Relaxed structures from a DFT study of a Ga vacancy near the interface of pseudomorphic Al0.5Ga0.5N on GaN(0001)

They can include metastable forms and reference structures, such as a clean host or a free molecule. Learned potentials proposed many of the starting structures, and made any amorphous part.

A periodic cell (Al40Ga119N160, charge +1, net moment 4 μB), relaxed in r2SCAN:
319
Lattice="12.7344 0 0 0 11.0283 0 0 0 25.6158" pbc="T T T"
N 0.001 1.84 0.731
N 3.182 1.838 0.685
N 6.369 1.84 0.731
N 9.549 1.838 0.684
N 1.59 4.595 0.685
N 4.777 4.597 0.731
N 7.957 4.595 0.685
N 11.144 4.597 0.73
N 3.185 7.354 0.731
N 6.365 7.352 0.685
N 9.552 7.354 0.73
N 12.732 7.352 0.685
N 1.593 10.111 0.73
N 4.774 10.109 0.684
N 7.961 10.111 0.73
N 11.14 10.109 0.684
Ga 1.597 0.923 1.349
Ga 4.77 0.917 1.336
Ga 7.965 0.922 1.348
Ga 11.136 0.916 1.336
Ga 0.005 3.68 1.349
Ga 3.178 3.674 1.337
Ga 6.373 3.68 1.349
Ga 9.545 3.674 1.336
Ga 1.586 6.431 1.337
Ga 4.781 6.437 1.349
Ga 7.954 6.431 1.337
Ga 11.147 6.437 1.349
Ga 3.189 9.195 1.347
Ga 6.362 9.188 1.336
Ga 9.556 9.194 1.35
Ga 12.728 9.188 1.337
N 1.593 0.921 3.306
N 4.773 0.918 3.298
N 7.961 0.92 3.304
N 11.139 0.918 3.297
N 0.001 3.678 3.306
N 3.181 3.676 3.3
N 6.369 3.678 3.306
N 9.548 3.675 3.297
N 1.589 6.433 3.298
N 4.777 6.436 3.306
N 7.957 6.433 3.297
N 11.143 6.435 3.305
N 3.185 9.193 3.303
N 6.365 9.19 3.297
N 9.552 9.192 3.306
N 12.731 9.19 3.297
Ga 3.184 1.838 3.929
Ga 6.367 1.837 3.924
Ga 9.551 1.839 3.932
Ga 12.731 1.837 3.925
Ga 1.591 4.597 3.93
Ga 4.775 4.596 3.926
Ga 7.961 4.597 3.93
Ga 11.139 4.596 3.927
Ga 3.182 7.354 3.924
Ga 6.369 7.354 3.93
Ga 9.549 7.353 3.93
Ga 12.732 7.354 3.931
Ga 1.589 10.108 3.926
Ga 4.776 10.109 3.93
Ga 7.958 10.109 3.929
Ga 11.142 10.11 3.933
N 3.183 1.838 5.893
N 6.369 1.837 5.884
N 9.55 1.839 5.892
N 12.73 1.837 5.885
N 1.591 4.597 5.894
N 4.776 4.596 5.891
N 7.961 4.597 5.889
N 11.14 4.597 5.888
N 3.183 7.357 5.885
N 6.37 7.354 5.89
N 9.55 7.352 5.891
N 12.731 7.354 5.89
N 1.59 10.108 5.888
N 4.776 10.108 5.89
N 7.959 10.109 5.89
N 11.141 10.11 5.892
Ga 1.585 0.917 6.509
Ga 4.781 0.917 6.509
Ga 7.96 0.918 6.519
Ga 11.14 0.918 6.52
Ga 3.183 3.677 6.502
Ga 6.372 3.674 6.508
Ga 9.551 3.676 6.519
Ga 12.727 3.674 6.509
Ga 1.591 6.441 6.51
Ga 4.775 6.441 6.509
Ga 7.96 6.434 6.52
Ga 11.141 6.434 6.52
Ga 3.182 9.193 6.519
Ga 6.369 9.191 6.519
Ga 9.55 9.19 6.521
Ga 12.732 9.191 6.519
N 1.584 0.919 8.471
N 4.782 0.919 8.469
N 7.959 0.918 8.482
N 11.141 0.918 8.48
N 3.183 3.678 8.487
N 6.371 3.671 8.47
N 9.55 3.675 8.48
N 12.729 3.672 8.471
N 1.593 6.441 8.469
N 4.772 6.442 8.47
N 7.957 6.432 8.481
N 11.143 6.432 8.484
N 3.182 9.195 8.484
N 6.367 9.191 8.48
N 9.549 9.188 8.483
N 12.733 9.191 8.48
Ga 3.184 1.837 9.068
Ga 6.368 1.837 9.107
Ga 9.551 1.838 9.109
Ga 12.729 1.836 9.107
Ga 1.589 4.598 9.068
Ga 4.777 4.598 9.068
Ga 7.96 4.595 9.106
Ga 11.14 4.594 9.109
Ga 0 7.354 9.107
Ga 3.182 7.357 9.107
Ga 6.368 7.354 9.106
Ga 9.549 7.351 9.113
Ga 1.587 10.111 9.109
Ga 4.778 10.112 9.107
Ga 7.959 10.108 9.112
Ga 11.141 10.109 9.109
N 3.186 1.608 10.992
N 1.392 4.715 10.992
N 4.976 4.713 10.992
N 6.373 1.832 11.074
N 9.552 1.838 11.069
N 12.722 1.832 11.074
N 7.969 4.596 11.068
N 11.131 4.594 11.074
N 9.547 7.348 11.076
N 3.18 7.364 11.074
N 6.374 7.36 11.068
N 12.73 7.36 11.069
N 1.582 10.103 11.075
N 4.783 10.106 11.069
N 7.959 10.107 11.074
N 11.139 10.109 11.069
Ga 1.55 0.909 11.726
Ga 4.816 0.907 11.738
Ga 7.97 0.913 11.707
Ga 11.129 0.911 11.718
Ga 6.401 3.648 11.725
Ga 12.702 3.648 11.726
Ga 9.548 3.668 11.719
Ga 7.958 6.431 11.716
Ga 11.139 6.434 11.706
Ga 1.597 6.478 11.737
Ga 4.767 6.48 11.725
Ga 3.184 9.205 11.707
Ga 6.375 9.193 11.72
Ga 9.551 9.187 11.706
Ga 12.72 9.193 11.719
N 1.615 0.934 13.664
N 4.752 0.895 13.688
N 7.99 0.937 13.659
N 11.11 0.902 13.683
N 0.024 3.691 13.664
N 6.403 3.69 13.664
N 9.518 3.656 13.683
N 1.558 6.427 13.687
N 7.926 6.413 13.682
N 4.805 6.46 13.664
N 11.172 6.451 13.658
N 3.214 9.21 13.66
N 6.338 9.172 13.683
N 9.581 9.208 13.658
N 12.699 9.174 13.683
N 3.152 3.659 13.922
Al 3.184 1.787 14.283
Ga 6.374 1.835 14.295
Al 9.55 1.837 14.272
Ga 12.729 1.836 14.295
Al 1.547 4.623 14.282
Ga 4.81 4.616 14.286
Al 7.965 4.597 14.273
Ga 11.132 4.6 14.286
Ga 3.183 7.359 14.295
Al 6.374 7.357 14.273
Ga 9.55 7.354 14.282
Al 12.723 7.36 14.273
Ga 1.588 10.101 14.287
Al 4.78 10.1 14.274
Ga 7.963 10.11 14.284
Al 11.138 10.11 14.271
N 3.15 1.809 16.173
N 9.517 1.819 16.163
N 0.027 1.855 16.243
N 6.397 1.855 16.243
N 1.549 4.582 16.172
N 4.81 4.617 16.244
N 7.926 4.576 16.163
N 11.17 4.612 16.238
N 6.334 7.334 16.163
N 12.699 7.334 16.163
N 3.212 7.372 16.243
N 9.579 7.369 16.236
N 1.619 10.126 16.239
N 4.742 10.089 16.164
N 7.988 10.127 16.238
N 11.108 10.091 16.163
Al 1.589 0.918 16.816
Ga 4.773 0.91 16.822
Al 7.965 0.92 16.811
Ga 11.13 0.912 16.817
Ga 3.174 3.672 16.811
Al 6.377 3.678 16.814
Ga 9.541 3.67 16.816
Al 12.73 3.676 16.816
Ga 1.581 6.438 16.821
Al 4.781 6.442 16.814
Ga 7.951 6.429 16.814
Al 11.144 6.437 16.809
Al 3.187 9.196 16.813
Ga 6.361 9.186 16.816
Al 9.554 9.192 16.808
Ga 12.722 9.186 16.816
N 1.625 0.939 18.702
N 7.993 0.94 18.7
N 0.033 3.696 18.702
N 6.402 3.697 18.701
N 4.809 6.455 18.701
N 11.176 6.454 18.699
N 3.217 9.212 18.701
N 9.585 9.211 18.698
N 4.743 0.9 18.772
N 11.109 0.901 18.77
N 3.15 3.658 18.765
N 9.518 3.658 18.769
N 1.559 6.416 18.771
N 7.926 6.415 18.768
N 6.334 9.172 18.769
N 12.701 9.172 18.769
Ga 0.005 1.842 19.346
Al 3.178 1.836 19.343
Ga 6.375 1.843 19.346
Al 9.545 1.836 19.343
Al 1.586 4.593 19.342
Ga 4.782 4.6 19.344
Al 7.954 4.594 19.343
Ga 11.148 4.601 19.345
Ga 3.191 7.358 19.346
Al 6.363 7.35 19.343
Ga 9.557 7.357 19.343
Al 12.727 7.35 19.344
Ga 1.598 10.113 19.346
Al 4.77 10.106 19.344
Ga 7.966 10.114 19.344
Al 11.136 10.107 19.343
N 3.147 1.819 21.231
N 9.514 1.818 21.232
N 1.556 4.575 21.231
N 7.923 4.575 21.231
N 6.331 7.332 21.231
N 12.698 7.332 21.232
N 4.739 10.089 21.232
N 11.106 10.089 21.231
N 0.03 1.857 21.302
N 6.398 1.857 21.302
N 4.805 4.614 21.3
N 11.173 4.614 21.302
N 3.214 7.371 21.302
N 9.581 7.371 21.3
N 1.622 10.128 21.302
N 7.99 10.128 21.301
Al 1.596 0.923 21.873
Ga 4.765 0.915 21.872
Al 7.963 0.922 21.873
Ga 11.132 0.914 21.872
Al 0.004 3.68 21.873
Ga 3.174 3.672 21.872
Al 6.371 3.68 21.873
Ga 9.541 3.671 21.872
Ga 1.582 6.428 21.872
Al 4.779 6.436 21.873
Ga 7.949 6.429 21.872
Al 11.146 6.437 21.873
Al 3.187 9.194 21.874
Ga 6.358 9.185 21.872
Al 9.554 9.193 21.872
Ga 12.724 9.186 21.872
N 1.627 0.941 23.766
N 4.74 0.9 23.828
N 7.994 0.941 23.765
N 11.108 0.9 23.828
N 0.035 3.698 23.766
N 3.149 3.657 23.829
N 6.402 3.698 23.766
N 9.516 3.657 23.828
N 1.557 6.414 23.828
N 7.924 6.414 23.828
N 4.811 6.455 23.766
N 11.178 6.455 23.766
N 3.219 9.212 23.766
N 6.332 9.171 23.828
N 9.586 9.212 23.765
N 12.699 9.171 23.828
Ga 0.004 1.842 24.394
Al 3.18 1.837 24.403
Ga 6.372 1.842 24.394
Al 9.547 1.837 24.402
Al 1.588 4.594 24.403
Ga 4.78 4.599 24.395
Al 7.956 4.594 24.402
Ga 11.147 4.599 24.394
Ga 3.188 7.356 24.394
Al 6.364 7.351 24.402
Ga 9.555 7.356 24.394
Al 12.731 7.351 24.402
Ga 1.596 10.113 24.394
Al 4.772 10.108 24.402
Ga 7.964 10.113 24.394
Al 11.139 10.108 24.402

A periodic cell (Al40Ga119N160, charge +2, net moment 3 μB), relaxed in r2SCAN:
319
Lattice="12.7344 0 0 0 11.0283 0 0 0 25.6158" pbc="T T T"
N 0.002 1.84 0.728
N 3.183 1.838 0.684
N 6.37 1.84 0.728
N 9.55 1.838 0.682
N 1.591 4.595 0.684
N 4.778 4.596 0.728
N 7.958 4.595 0.683
N 11.145 4.597 0.728
N -0.001 7.352 0.683
N 3.186 7.354 0.728
N 6.367 7.352 0.683
N 9.553 7.354 0.727
N 1.594 10.111 0.727
N 4.775 10.109 0.683
N 7.962 10.11 0.727
N 11.141 10.109 0.683
Ga 1.6 0.922 1.345
Ga 4.773 0.916 1.333
Ga 7.968 0.922 1.345
Ga 11.14 0.916 1.333
Ga 0.008 3.68 1.345
Ga 3.181 3.673 1.333
Ga 6.376 3.68 1.345
Ga 9.548 3.673 1.333
Ga 1.589 6.431 1.333
Ga 4.784 6.437 1.345
Ga 7.957 6.43 1.333
Ga 11.151 6.437 1.345
Ga 3.192 9.194 1.344
Ga 6.365 9.187 1.333
Ga 9.559 9.193 1.346
Ga 12.732 9.188 1.333
N 1.593 0.921 3.301
N 4.772 0.918 3.294
N 7.961 0.92 3.3
N 11.138 0.918 3.293
N 0 3.679 3.302
N 3.18 3.676 3.296
N 6.368 3.679 3.302
N 9.547 3.675 3.293
N 1.588 6.434 3.295
N 4.777 6.436 3.302
N 7.957 6.433 3.294
N 11.142 6.436 3.301
N 3.184 9.193 3.299
N 6.365 9.19 3.293
N 9.552 9.192 3.302
N 12.73 9.191 3.293
Ga 3.181 1.839 3.931
Ga 6.365 1.838 3.926
Ga 9.548 1.84 3.934
Ga 12.728 1.838 3.926
Ga 1.588 4.598 3.932
Ga 4.771 4.596 3.928
Ga 7.958 4.598 3.933
Ga 11.136 4.597 3.929
Ga 3.179 7.355 3.926
Ga 6.366 7.355 3.933
Ga 9.546 7.353 3.932
Ga 12.729 7.355 3.933
Ga 1.587 10.109 3.928
Ga 4.773 10.11 3.932
Ga 7.955 10.11 3.931
Ga 11.139 10.111 3.935
N 3.183 1.838 5.89
N 6.369 1.837 5.881
N 9.55 1.839 5.889
N 12.73 1.837 5.881
N 1.59 4.597 5.89
N 4.774 4.596 5.889
N 7.96 4.597 5.887
N 11.139 4.597 5.885
N 3.182 7.357 5.882
N 6.369 7.354 5.887
N 9.549 7.352 5.888
N 12.731 7.355 5.887
N 1.59 10.108 5.884
N 4.776 10.108 5.886
N 7.958 10.11 5.887
N 11.141 10.11 5.889
Ga 1.586 0.917 6.513
Ga 4.782 0.917 6.513
Ga 7.961 0.918 6.524
Ga 11.142 0.919 6.524
Ga 3.183 3.677 6.507
Ga 6.373 3.673 6.514
Ga 9.552 3.676 6.524
Ga 12.728 3.674 6.513
Ga 1.592 6.441 6.513
Ga 4.776 6.44 6.514
Ga 7.96 6.434 6.525
Ga 11.142 6.434 6.525
Ga -0.001 9.192 6.524
Ga 3.184 9.193 6.523
Ga 6.37 9.191 6.524
Ga 9.551 9.19 6.525
N 1.583 0.919 8.469
N 4.782 0.919 8.466
N 7.959 0.918 8.481
N 11.141 0.919 8.479
N 3.182 3.678 8.485
N 6.369 3.672 8.47
N 9.549 3.676 8.479
N 12.728 3.672 8.469
N 1.593 6.443 8.466
N 4.771 6.441 8.47
N 7.956 6.432 8.48
N 11.142 6.433 8.482
N 3.182 9.196 8.482
N 6.367 9.191 8.478
N 9.549 9.189 8.481
N 12.733 9.192 8.478
Ga 3.184 1.837 9.068
Ga 6.368 1.836 9.112
Ga 9.55 1.838 9.114
Ga 12.728 1.837 9.112
Ga 1.588 4.6 9.069
Ga 4.774 4.597 9.072
Ga 7.959 4.595 9.111
Ga 11.139 4.595 9.114
Ga 3.18 7.357 9.111
Ga 6.367 7.354 9.111
Ga 9.547 7.351 9.118
Ga 12.733 7.355 9.111
Ga 1.587 10.111 9.114
Ga 4.778 10.112 9.111
Ga 7.958 10.108 9.117
Ga 11.14 10.11 9.114
N 3.188 1.607 10.99
N 1.391 4.718 10.99
N 4.965 4.707 10.998
N 6.374 1.831 11.074
N 9.552 1.838 11.069
N 12.722 1.834 11.074
N 7.964 4.596 11.068
N 11.132 4.595 11.074
N 9.546 7.348 11.075
N 3.179 7.365 11.074
N 6.372 7.357 11.068
N 12.729 7.361 11.068
N 1.583 10.106 11.075
N 4.783 10.106 11.069
N 7.959 10.106 11.074
N 11.139 10.11 11.069
Ga 1.548 0.911 11.732
Ga 4.819 0.904 11.742
Ga 7.971 0.912 11.711
Ga 11.129 0.911 11.722
Ga 6.4 3.645 11.732
Ga 12.702 3.648 11.731
Ga 9.547 3.668 11.723
Ga 7.958 6.431 11.721
Ga 11.139 6.435 11.71
Ga 1.596 6.482 11.742
Ga 4.765 6.481 11.731
Ga 3.184 9.206 11.712
Ga 6.375 9.191 11.724
Ga 9.551 9.187 11.71
Ga 12.72 9.195 11.723
N 1.616 0.935 13.665
N 4.752 0.895 13.688
N 7.99 0.937 13.66
N 11.111 0.903 13.684
N 0.024 3.692 13.665
N 6.404 3.69 13.666
N 9.518 3.657 13.683
N 1.558 6.428 13.688
N 7.926 6.414 13.683
N 4.805 6.461 13.666
N 11.173 6.452 13.659
N 3.214 9.211 13.661
N 6.339 9.172 13.683
N 9.582 9.209 13.659
N 12.699 9.175 13.683
N 3.155 3.661 13.924
Al 3.185 1.786 14.286
Ga 6.375 1.835 14.299
Al 9.55 1.837 14.275
Ga 12.729 1.837 14.298
Al 1.546 4.625 14.285
Ga 4.813 4.618 14.292
Al 7.966 4.598 14.276
Ga 11.132 4.6 14.289
Ga 3.184 7.36 14.299
Al 6.375 7.357 14.276
Ga 9.55 7.355 14.285
Al 12.723 7.361 14.276
Ga 1.588 10.102 14.29
Al 4.78 10.1 14.277
Ga 7.963 10.11 14.287
Al 11.138 10.111 14.274
N 3.151 1.811 16.174
N 9.517 1.819 16.165
N 0.028 1.855 16.245
N 6.398 1.855 16.245
N 1.551 4.582 16.173
N 4.812 4.617 16.248
N 7.927 4.576 16.165
N 11.17 4.613 16.24
N 6.335 7.335 16.165
N 12.7 7.335 16.165
N 3.213 7.372 16.245
N 9.58 7.37 16.238
N 1.62 10.126 16.241
N 4.743 10.09 16.166
N 7.989 10.127 16.24
N 11.108 10.091 16.165
Al 1.589 0.918 16.817
Ga 4.774 0.91 16.823
Al 7.966 0.92 16.813
Ga 11.13 0.913 16.818
Ga 3.176 3.673 16.814
Al 6.378 3.678 16.816
Ga 9.542 3.671 16.817
Al 12.731 3.677 16.816
Ga 1.581 6.438 16.822
Al 4.782 6.443 16.816
Ga 7.952 6.429 16.816
Al 11.145 6.437 16.811
Al 3.188 9.196 16.814
Ga 6.362 9.186 16.817
Al 9.555 9.193 16.81
Ga 12.722 9.187 16.817
N 1.625 0.939 18.704
N 7.994 0.94 18.703
N 0.034 3.697 18.704
N 6.402 3.697 18.704
N 4.81 6.455 18.704
N 11.177 6.454 18.701
N 3.218 9.212 18.703
N 9.585 9.211 18.701
N 4.744 0.901 18.774
N 11.11 0.901 18.772
N 3.151 3.658 18.768
N 9.518 3.658 18.772
N 1.559 6.416 18.773
N 7.927 6.415 18.771
N 6.335 9.172 18.772
N 12.702 9.172 18.771
Ga 0.006 1.843 19.344
Al 3.179 1.836 19.341
Ga 6.376 1.843 19.344
Al 9.546 1.836 19.342
Al 1.587 4.593 19.341
Ga 4.782 4.6 19.343
Al 7.955 4.594 19.342
Ga 11.148 4.601 19.343
Ga 3.191 7.358 19.344
Al 6.364 7.35 19.342
Ga 9.558 7.357 19.341
Al 12.728 7.351 19.342
Ga 1.598 10.113 19.344
Al 4.771 10.106 19.343
Ga 7.967 10.114 19.342
Al 11.137 10.107 19.341
N 3.148 1.819 21.233
N 9.515 1.818 21.233
N 1.557 4.575 21.232
N 7.923 4.575 21.233
N 6.332 7.332 21.233
N 12.699 7.332 21.233
N 4.74 10.089 21.234
N 11.107 10.089 21.233
N 0.031 1.857 21.303
N 6.398 1.857 21.304
N 4.806 4.613 21.303
N 11.173 4.614 21.303
N 3.215 7.371 21.304
N 9.582 7.371 21.302
N 1.623 10.128 21.304
N 7.99 10.128 21.303
Al 1.596 0.922 21.868
Ga 4.766 0.915 21.867
Al 7.963 0.922 21.868
Ga 11.133 0.914 21.867
Al 0.004 3.679 21.868
Ga 3.175 3.672 21.867
Al 6.372 3.679 21.868
Ga 9.542 3.672 21.867
Ga 1.583 6.428 21.867
Al 4.78 6.436 21.868
Ga 7.95 6.429 21.866
Al 11.146 6.436 21.868
Al 3.188 9.193 21.869
Ga 6.359 9.186 21.867
Al 9.555 9.193 21.868
Ga 12.725 9.186 21.867
N 1.627 0.941 23.766
N 4.74 0.9 23.829
N 7.994 0.94 23.766
N 11.108 0.9 23.829
N 0.035 3.698 23.766
N 3.149 3.657 23.829
N 6.402 3.697 23.766
N 9.516 3.657 23.829
N 1.557 6.414 23.829
N 7.924 6.414 23.829
N 4.81 6.454 23.766
N 11.178 6.455 23.766
N 3.219 9.211 23.766
N 6.332 9.171 23.829
N 9.586 9.211 23.765
N 12.699 9.171 23.829
Ga 0.004 1.841 24.386
Al 3.18 1.838 24.395
Ga 6.371 1.841 24.386
Al 9.548 1.837 24.394
Al 1.589 4.595 24.395
Ga 4.779 4.598 24.386
Al 7.956 4.595 24.395
Ga 11.146 4.598 24.385
Ga 3.187 7.355 24.386
Al 6.364 7.351 24.395
Ga 9.554 7.355 24.385
Al 12.731 7.352 24.395
Ga 1.595 10.112 24.385
Al 4.772 10.109 24.395
Ga 7.963 10.112 24.385
Al 11.139 10.108 24.395

A periodic cell (Al40Ga119N160, charge +1, net moment 4 μB), relaxed in r2SCAN:
319
Lattice="12.7344 0 0 0 11.0283 0 0 0 25.6158" pbc="T T T"
N 3.179 1.834 0.684
N 6.369 1.837 0.728
N 9.548 1.836 0.685
N 12.733 1.836 0.73
N 1.587 4.593 0.684
N 4.777 4.596 0.73
N 7.958 4.594 0.683
N 11.142 4.596 0.73
N 3.184 7.354 0.728
N 6.366 7.353 0.684
N 9.553 7.354 0.732
N 12.73 7.351 0.685
N 1.591 10.107 0.731
N 4.772 10.105 0.684
N 7.96 10.109 0.732
N 11.139 10.107 0.688
Ga 1.593 0.918 1.345
Ga 4.77 0.913 1.33
Ga 7.964 0.92 1.349
Ga 11.134 0.914 1.339
Ga 0.001 3.677 1.344
Ga 3.176 3.671 1.33
Ga 6.374 3.677 1.342
Ga 9.545 3.671 1.335
Ga 1.585 6.431 1.331
Ga 4.78 6.439 1.343
Ga 7.954 6.431 1.333
Ga 3.188 9.193 1.349
Ga 6.361 9.188 1.337
Ga 12.727 9.185 1.34
Ga 11.147 6.436 1.35
Ga 9.555 9.193 1.353
N 1.586 0.912 3.302
N 4.773 0.912 3.29
N 7.96 0.918 3.305
N 11.136 0.913 3.301
N 3.179 3.671 3.292
N 6.374 3.673 3.297
N 9.55 3.671 3.296
N 12.73 3.672 3.3
N 1.588 6.434 3.291
N 4.778 6.44 3.298
N 7.959 6.434 3.294
N 11.145 6.433 3.308
N 3.184 9.191 3.307
N 6.364 9.192 3.299
N 9.551 9.191 3.31
N 12.73 9.185 3.303
Ga 3.181 1.827 3.91
Ga 6.364 1.832 3.918
Ga 9.548 1.837 3.933
Ga 12.729 1.833 3.923
Ga 1.584 4.597 3.91
Ga 4.779 4.596 3.9
Ga 7.964 4.597 3.92
Ga 11.14 4.593 3.926
Ga 0.001 7.349 3.935
Ga 3.18 7.35 3.922
Ga 6.372 7.356 3.925
Ga 9.551 7.351 3.93
Ga 1.589 10.102 3.931
Ga 4.774 10.108 3.934
Ga 7.957 10.109 3.933
Ga 11.142 10.106 3.936
N 3.177 1.819 5.867
N 6.358 1.831 5.881
N 9.544 1.836 5.896
N 12.726 1.829 5.888
N 1.578 4.596 5.867
N 4.784 4.598 5.855
N 7.969 4.601 5.878
N 11.141 4.592 5.89
N 0.006 7.345 5.901
N 3.18 7.347 5.888
N 6.376 7.359 5.884
N 9.556 7.353 5.893
N 1.59 10.098 5.897
N 4.771 10.108 5.901
N 7.957 10.112 5.897
N 11.143 10.103 5.899
Ga 3.183 3.672 6.425
Ga 1.583 0.909 6.506
Ga 4.768 0.92 6.515
Ga 7.949 0.921 6.524
Ga 11.133 0.912 6.519
Ga 6.376 3.676 6.478
Ga 9.55 3.675 6.517
Ga 12.73 3.667 6.504
Ga 1.597 6.422 6.517
Ga 4.784 6.434 6.489
Ga 7.963 6.437 6.513
Ga 11.144 6.429 6.521
Ga 3.183 9.18 6.527
Ga 6.365 9.194 6.524
Ga 9.547 9.189 6.523
Ga 12.733 9.181 6.526
N 3.179 3.666 8.356
N 6.398 3.679 8.43
N 4.797 6.442 8.448
N 1.577 0.905 8.48
N 4.749 0.94 8.499
N 7.935 0.93 8.494
N 11.125 0.906 8.482
N -0.001 3.659 8.478
N 9.558 3.677 8.481
N 1.611 6.396 8.502
N 7.967 6.444 8.476
N 11.152 6.429 8.488
N 0.003 9.169 8.494
N 3.184 9.17 8.5
N 6.356 9.207 8.489
N 9.542 9.192 8.489
Ga 3.148 1.887 9.031
Ga 1.629 4.535 9.033
Ga 4.768 4.571 9.044
Ga 9.538 1.839 9.107
Ga 12.712 1.818 9.102
Ga 6.346 1.874 9.107
Ga 7.963 4.606 9.089
Ga 11.149 4.59 9.104
Ga 0.021 7.325 9.115
Ga 3.214 7.319 9.113
Ga 6.374 7.361 9.097
Ga 9.558 7.354 9.112
Ga 1.593 10.094 9.107
Ga 4.763 10.126 9.114
Ga 7.951 10.12 9.114
Ga 11.142 10.095 9.112
N 2.993 2.124 11.042
N 1.765 4.282 11.044
N 9.529 1.844 11.07
N 12.682 1.796 11.069
N 6.298 1.953 11.083
N 7.979 4.631 11.054
N 11.174 4.584 11.072
N 0.087 7.269 11.08
N 3.259 7.269 11.089
N 6.395 7.401 11.062
N 9.578 7.357 11.076
N 1.607 10.099 11.076
N 7.943 10.146 11.079
N 11.157 10.076 11.072
N 4.735 10.206 11.081
N 2.755 3.417 11.575
Ga 1.513 0.899 11.726
Ga 11.098 0.883 11.72
Ga 4.719 1.042 11.736
Ga 7.921 0.962 11.709
Ga 12.705 3.601 11.727
Ga 9.56 3.677 11.716
Ga 1.689 6.337 11.74
Ga 11.17 6.426 11.709
Ga 7.98 6.464 11.72
Ga 0.016 9.145 11.715
Ga 3.199 9.175 11.713
Ga 9.543 9.197 11.706
Ga 6.347 9.251 11.72
Ga 6.401 3.781 11.77
Ga 4.887 6.441 11.793
N 1.616 0.935 13.657
N 4.718 0.923 13.677
N 11.1 0.898 13.682
N 7.972 0.953 13.655
N 0.035 3.688 13.658
N 6.412 3.703 13.7
N 9.521 3.666 13.678
N 1.574 6.388 13.679
N 7.933 6.429 13.684
N 11.179 6.449 13.657
N 4.817 6.479 13.721
N 3.21 9.202 13.658
N 6.329 9.191 13.68
N 9.576 9.215 13.656
N 12.705 9.161 13.676
N 3.164 3.666 13.93
Al 3.168 1.831 14.306
Ga 6.357 1.845 14.3
Al 9.542 1.843 14.271
Ga 12.724 1.832 14.296
Al 1.58 4.59 14.307
Ga 4.79 4.613 14.306
Al 7.976 4.615 14.289
Ga 11.144 4.598 14.287
Al 0.005 7.343 14.265
Ga 3.181 7.356 14.308
Al 6.388 7.378 14.295
Ga 9.561 7.361 14.284
Ga 1.588 10.102 14.286
Al 4.766 10.117 14.267
Ga 7.959 10.123 14.281
Al 11.141 10.104 14.268
N 3.141 1.803 16.193
N 9.513 1.823 16.16
N 0.024 1.854 16.242
N 6.389 1.857 16.246
N 1.54 4.582 16.194
N 7.931 4.583 16.173
N 11.171 4.612 16.238
N 6.343 7.346 16.178
N 12.705 7.331 16.155
N 9.585 7.373 16.237
N 1.617 10.126 16.236
N 4.739 10.096 16.157
N 7.988 10.133 16.234
N 11.11 10.089 16.158
N 4.815 4.623 16.266
N 3.208 7.373 16.252
Al 1.586 0.916 16.825
Ga 4.763 0.913 16.831
Al 7.961 0.925 16.813
Ga 11.127 0.912 16.815
Ga 3.174 3.674 16.812
Al 6.374 3.685 16.821
Ga 9.543 3.672 16.821
Al 12.73 3.677 16.825
Ga 1.579 6.432 16.832
Al 4.784 6.445 16.82
Ga 7.957 6.436 16.825
Al 11.149 6.437 16.809
Al 3.186 9.198 16.815
Ga 6.359 9.198 16.82
Al 9.554 9.196 16.808
Ga 12.723 9.182 16.814
N 1.619 0.937 18.709
N 7.992 0.942 18.7
N 0.029 3.694 18.71
N 6.404 3.697 18.707
N 4.81 6.46 18.708
N 11.178 6.454 18.698
N 3.217 9.215 18.702
N 9.584 9.212 18.697
N 4.742 0.901 18.779
N 11.106 0.9 18.768
N 3.15 3.659 18.771
N 9.518 3.659 18.772
N 1.558 6.418 18.78
N 7.928 6.418 18.775
N 6.333 9.178 18.772
N 12.7 9.171 18.767
Al 3.175 1.837 19.345
Ga 6.374 1.844 19.35
Al 9.544 1.836 19.345
Al 1.586 4.592 19.345
Ga 4.781 4.602 19.344
Al 7.954 4.595 19.348
Ga 11.148 4.602 19.35
Ga 3.191 7.36 19.35
Al 6.363 7.354 19.346
Ga 9.56 7.36 19.346
Al 12.727 7.351 19.348
Ga 1.596 10.112 19.349
Al 4.769 10.108 19.35
Ga 7.966 10.117 19.346
Al 11.135 10.107 19.342
Ga 0.001 1.841 19.352
N 3.145 1.818 21.234
N 9.514 1.818 21.233
N 1.554 4.575 21.234
N 7.923 4.576 21.235
N 6.332 7.334 21.234
N 12.696 7.333 21.234
N 4.738 10.089 21.236
N 11.105 10.089 21.231
N 0.028 1.856 21.306
N 6.397 1.857 21.305
N 4.805 4.614 21.302
N 11.172 4.615 21.305
N 3.213 7.372 21.305
N 9.582 7.372 21.302
N 1.62 10.127 21.304
N 7.99 10.129 21.302
Al 1.594 0.922 21.875
Ga 4.764 0.915 21.873
Al 7.962 0.922 21.875
Ga 11.13 0.913 21.875
Al 0.003 3.679 21.875
Ga 3.173 3.672 21.873
Al 6.37 3.68 21.874
Ga 9.54 3.671 21.874
Ga 1.581 6.428 21.873
Al 4.779 6.437 21.873
Ga 7.95 6.43 21.873
Al 11.145 6.437 21.876
Al 3.186 9.193 21.876
Ga 6.358 9.187 21.874
Al 9.554 9.194 21.875
Ga 12.722 9.185 21.875
N 1.625 0.939 23.767
N 4.739 0.899 23.829
N 7.994 0.939 23.767
N 11.106 0.898 23.83
N 0.034 3.696 23.767
N 3.148 3.656 23.829
N 6.402 3.697 23.766
N 9.516 3.655 23.83
N 1.556 6.414 23.829
N 7.925 6.414 23.829
N 4.811 6.455 23.766
N 11.177 6.454 23.767
N 3.218 9.211 23.767
N 6.332 9.171 23.829
N 9.586 9.211 23.767
N 12.698 9.171 23.83
Ga 0.002 1.84 24.394
Al 3.179 1.836 24.402
Ga 6.372 1.841 24.392
Al 9.547 1.836 24.404
Al 1.587 4.593 24.401
Ga 4.779 4.598 24.393
Al 7.956 4.594 24.401
Ga 11.146 4.598 24.395
Ga 3.187 7.356 24.393
Al 6.364 7.352 24.402
Ga 9.555 7.356 24.396
Al 12.729 7.351 24.403
Ga 1.595 10.111 24.395
Al 4.771 10.107 24.402
Ga 7.963 10.112 24.396
Al 11.138 10.107 24.406
